DFT results

Ta-substituted Cu(110) (one host atom replaced in the top layer) by rev-vdW-DF2 => Ta height above the topmost atoms of the clean surface 0.13 Å, off-center displacement of Ta 0.13 Å, nearest Ta–Cu separation 2.56 Å, Bader charge on Ta 0.82 e, max. host atom displacement 0.04 Å
Ta_Al defect 4.1 Å beneath the Al/Co-terminated (110) surface of CoAl by rev-vdW-DF2 => Ta height above the topmost atoms of the clean surface -4.08 Å, off-center displacement of Ta 0.04 Å, nearest Ta–Co separation 2.46 Å, nearest Ta–Al separation 2.86 Å, Bader charge on Ta 0.92 e, max. host atom displacement 0.09 Å